Simulation summary

At the LAK level, sodium carbide (I4₁/acd) shows a theoretical direct band gap of 3.832 eV.
At the PBE0@PBE level, scheelite-type strontium molybdate(001) (I4₁/a) (6.1 Å film) shows a theoretical direct band gap of 6.392 eV.
At the BLYP level, titanium orthosilicate(100) (Cmmm) (12.6 Å film) shows a theoretical direct band gap of 1.356 eV.
At the GLLB-SC level, the (110) surface plane of diamond (carbon) (3.8 Å film, hydrogen-capped) shows a theoretical direct band gap of 6.277 eV. As measured, bulk C (diamond, Fd-3m) has a smallest direct gap of 7.3 eV.